Calculated properties

crystal  space group  case  method  remark  result
diamond cubic silicon  Fd-3m  substitutional O, in its lowest form at each charge  HSE06  -  transition level above the valence band top at a hydrostatic volume change of -1.5% (0/-1) 0.943 eV; transition level above the valence band top at a hydrostatic volume change of +1.5% (0/-1) 0.871 eV; transition level above the valence band top at +2% biaxial strain in the (001) plane in the most favourable orientation (0/-1) 0.741 eV; transition level above the valence band top at -1% strain under uniaxial stress along [110] in the most favourable orientation (0/-1) 0.844 eV; transition level above the valence band top at +1% strain under uniaxial stress along [110] in the most favourable orientation (0/-1) 0.866 eV
CCC adsorbed on the Rh (211) facet  -  -  optB88-vdW//rev-vdW-DF2  the same calculation in rev-vdW-DF2 missed its lab check  formation energy (against CH4(g) and H2(g)) 4.52 eV
Al2O3/GaN(0001) interface with a nearby oxygen vacancy  -  1.1 Å into the amorphous Al2O3 from interface 2, the N face, (000-1), of GaN against Al2O3, total charge 0, reaction: among the atoms of the O vacancy + H2, a step that breaks O-Al, Al-O, Al-Al, Al-H and O-H and forms Al-O, Al-H, Al-H, Al-O, Al-H, Al-O and Al-H  HISS  one path at one site in one model; a more direct path may be much lower; the start differs between HSE06 and r2SCAN; not checked against measurements  forward barrier 0.72 eV
clean Ru(0001)  -  ordered monolayer of the sulfonic acid C18H38O3S (R-SO3H → RSO3* + ½ H2, R = octadecyl), 3.97 molecules per nm², 1 per cell  rev-vdW-DF2  this kind of calculation missed its lab check  monolayer thickness (from the uncoated surface's top atom to the molecules', not counting H) 19.0 Å
aqueous oxidation of the Si-Si bond of Si(SiH3)(SnH3)(OH)-SiH3 (a cluster model of SiGeSn) by peracetic acid  -  3 further explicit waters, etchant at 1 mol/L, multistep oxidation  LC-ωPBE-D3(BJ)/SMD//B3LYP-D4  this method missed its lab check  Gibbs energy barrier at 25 °C (largest rise from the reactants or any minimum reached first) 106.6 kJ/mol; log10 of the Eyring rate per bond in s⁻¹ (25 °C, 1 mol/L of etchant) -5.9
amorphous In-Ga-Zn oxide (In:Ga:Zn = 2:2:1)  -  In atom (bonded to 6 O at 2.07 to 2.60 Å), defect-free, quenched sample 3  r2SCAN with semicore states  such values missed their lab check, which had only other elements; a learned potential made the glass  quadrupole coupling C_Q of ¹¹⁵In -172 MHz
polar orthorhombic (Pca21) Hf0.25Zr0.75O2 with uncompensated vacancies on 1.56% of the O sites  -  stress-free, one quasi-random Zr24Hf8O63 cell  HSE06  not checked against measurements  lattice constant a 5.260 Å; lattice constant b 5.052 Å; lattice constant c 5.070 Å
Ba dissolved interstitially in low-k organosilicate glass (SiCOH) with two CH3 groups for every three Si  -  charge +1, Fermi level at mid-gap, mean over cells' lowest sites  HSE06 on r2SCAN geometries  not checked against measurements; the glass is a bond-switching model  solution energy (against a free Ba atom) -2.42 eV
alpha-quartz silica  P3_221  Sc on the Si site, charge +1, spin 1, about C1 symmetry, nucleus: O with 1 Si at 1.66 Å, with the most spin  r2SCAN on HSE06 geometries  a lower, rearranged state exists; in a test radical the isotropic part was over 25% off the all-electron value  isotropic ¹⁷O hyperfine coupling a -53.5 MHz; axial ¹⁷O hyperfine coupling b (A∥ = a + 2b) -64.3 MHz
gas-phase unimolecular decomposition of the SiClBr3 cation to SiBr3 + Cl⁺  -  -  ωB97M-V//ωB97X-D3(BJ)  not checked against measurements  dissociation energy at 0 K 7.17 eV
monoclinic BaCuN  C2/c  r2SCAN structure, axes b < c < a  r2SCAN + Boltzmann transport with a constant mean free path  not checked against measurements; its Fermi surface is small, so slight doping could change this greatly; it has a gap, or nearly one, in some functional, so may be no metal  transverse orbital magnetoresistance Δρ/ρ (averaged over three axes, with field times mean free path at 100 T nm) 5.4 %; transverse orbital magnetoresistance Δρ/ρ (averaged over three axes, with field times mean free path at 1000 T nm) 210 %; longitudinal orbital magnetoresistance Δρ/ρ (averaged over three axes, with field times mean free path at 100 T nm) 1.6 %; longitudinal orbital magnetoresistance Δρ/ρ (averaged over three axes, with field times mean free path at 1000 T nm) 11 %
SiO2 on Si(001)  -  Si dangling bond (backed by three Si, a centre of the Pb family) near the interface, 1.0 Å into the Si from interface 1  HSE06  one site in one model; one charge is only metastable; this method failed its lab check  vertical level above valence band of Si (charge +1 to 0) -0.07 eV; relaxation energy after the vertical transition (charge +1 to 0) 0.24 eV; mass-weighted displacement ΔQ between the charge states (+1/0) 2.2 amu^½ Å
the gas-phase reaction CoCp(CO) + SiH3OH → CoH(OSiH3)Cp(CO)  -  second reactant: a molecular model of a lone silanol, in its smallest model; surface modeled: silica  transition-state theory with Eckart tunneling on r2SCAN-D4//ωB97X-D3(BJ)  not checked against measurements; needs a change of spin, so may be far slower  log10 of the rate constant in cm³ molecule⁻¹ s⁻¹ (100 °C, singlet path, high-pressure limit) -20.9; log10 of the rate constant in cm³ molecule⁻¹ s⁻¹ (200 °C, singlet path, high-pressure limit) -19.9; log10 of the rate constant in cm³ molecule⁻¹ s⁻¹ (300 °C, singlet path, high-pressure limit) -19.1; log10 of the rate constant in cm³ molecule⁻¹ s⁻¹ (400 °C, singlet path, high-pressure limit) -18.6
single Sn atom on freestanding 1H-phase MoSe2 monolayer with two Se vacancies on opposite faces at nearest sites  -  -  rev-vdW-DF2 on r2SCAN+rVV10 geometries  not checked against measurements  barrier to pass through the sheet from where it lands 2.55 eV
hydroxylated α-Al2O3(0001) termination with 15.3 μ-OH/nm²  -  Si atom (in C2H7OSi; bonded to O and 2 C, and to O of the surface) of the adsorbed product of the step O-SiMe2(NMe2)* + H2O → O-SiMe2(OH)* + HNMe2 (earlier: SiMe2(NMe2)2 binds at O-H and loses NMe2 as HNMe2), coverage 0.73 per nm²  HSE06 ΔSCF on r2SCAN+rVV10 geometries  not checked against measurements; the product may have lower forms  core-level Si 2p3/2 binding-energy shift (relative to Si bonded to 2 N and 2 C in gaseous SiMe2(NMe2)2) -0.51 eV
bare RuAl(110)  -  F atom (bonded to W, and to Al of the surface; F-W 2.18 Å, F-surface Al 1.86 Å; one of 2 alike) of intact adsorbed WF6, coverage 1.00 per nm²  RPBE ΔSCF on r2SCAN+rVV10 geometries  its lab check passed, but had no case like this; partly dissociated, with a bond stretched by over 18%; at best metastable, as a reacted form is lower  core-level F 1s binding energy (from the Fermi level, calibrated to one measured line) 684.49 eV
Si-H cleavage reaction between the F⁻ anion and silicon in aqueous media (cluster model: SiH(SiH3)2-H)  -  2 further explicit waters, etchant at 1 mol/L, associative path  ωB97M-V/C-PCM//B3LYP-D4  this method missed its lab check  Gibbs energy of the reactant complex relative to the separated reactants (25 °C) 29.9 kJ/mol; Gibbs energy of the first transition state relative to the separated reactants (Si-F forms, 25 °C) 46.2 kJ/mol; Gibbs energy of the intermediate relative to the separated reactants (adduct, 25 °C) 36.6 kJ/mol; Gibbs energy of the second transition state relative to the separated reactants (Si-H breaks and H transfer, 25 °C) 115.3 kJ/mol; Gibbs energy of the product complex relative to the separated reactants (25 °C) -20.1 kJ/mol
gas-phase reaction MoOF4 + C6H5OH → MoO(OC6H5)F3 + HF  -  second reactant: a molecular model of a phenolic hydroxyl; surface modeled: an oxidised carbon mask, or a resist  transition-state theory with Eckart tunneling on PW6B95-D3(BJ)//ωB97X-D3(BJ)  not checked against measurements  log10 of the rate constant in cm³ molecule⁻¹ s⁻¹ (100 °C, high-pressure limit) -18.3; log10 of the rate constant in cm³ molecule⁻¹ s⁻¹ (200 °C, high-pressure limit) -17.7; log10 of the rate constant in cm³ molecule⁻¹ s⁻¹ (300 °C, high-pressure limit) -17.2; log10 of the rate constant in cm³ molecule⁻¹ s⁻¹ (400 °C, high-pressure limit) -16.9
Si0.5Ge0.5(100)-(2×1), with one H on each dimer atom  -  etch step (*GeH)(*Si)2SiH + HCl(g) → (*GeH)(*Si)SiHCl + *SiH (HCl breaking the Si-Si back bond), at the Si that starts bonded to H at 1.49, Si at 2.35, Si at 2.36 and Ge at 2.46 Å, whose 2.36 Å bond breaks, 1.22 nm² cell  r2SCAN+rVV10  one random arrangement of the alloy  zero-point correction to the activation barrier (from the adsorbed state) -0.05 eV; zero-point correction to the transition-state energy (relative to the separated reactants) -0.02 eV; zero-point correction to the adsorption energy before reaction 0.03 eV; zero-point correction to the reaction energy (from the separated reactants to the product) 0.07 eV
the reaction Si3H8* → SiH3SiH2* + SiH3* on Si-terminated tetragonal MoSi2(112) precovered with 16.9 Si per nm²  -  1.24 nm² cell  rev-vdW-DF2  this method missed its lab check on clean surfaces' barriers; the surface itself rearranges; the layer rearranges into a lower form than its reference; the layer has a lower arrangement that the search missed; counts from the reactant's rearranged layer  activation barrier from the adsorbed reactant 0.75 eV; reverse activation barrier from the separately adsorbed products 2.14 eV
clean Cu(111)  -  reaction Hacac → C5H7O2* + H* (by C-H scission; Hacac = acetylacetone (enol)), 0.88 nm² cell  rev-vdW-DF2//r2SCAN+rVV10  r2SCAN+rVV10 missed its lab check on barriers  activation barrier (from the adsorbed state) 1.07 eV; transition-state energy (relative to the separated reactants) 0.54 eV
the reaction CH* + O* → OH* + C* on Mo(321)  -  -  optB88-vdW//rev-vdW-DF2  the same calculation in rev-vdW-DF2 missed its lab check  activation barrier from the separately adsorbed reactants 1.30 eV
(O2)_i in a-InZnO (In:Zn = 5:1)  -  -  HISS  a learned potential made the glass; not checked against measurements, and a related check on crystals missed  standard deviation over sites beside voids of the transition level (0/-2) 0.21 eV; standard deviation over sites beside voids of the transition level (0/-1) 0.28 eV; standard deviation over sites beside voids of the transition level (-1/-2) 0.33 eV
W on Hf's site in a stack of orthorhombic Hf0.5Zr0.5O2 between W(001) electrodes  -  1.7 Å from the electrode's outer plane at interface 1, at a site bonded to 6 O, 7.5×10¹³ per cm²  PBEsol  one site in one model; the defect moves or rebonds away from this site; includes another atom's leaving its site; another form of the defect shifts it differently; the oxide holds a little charge at the Fermi level; only its sign was checked against measurements  shift of the electron barrier (positive if the effective work function rises) 0.25 eV